Q: What does r²SCAN give for TaCu (No. 59)?
A: The mean Bader charge (Ta) is 0.50 e and the mean Bader charge (Cu) is -0.50 e.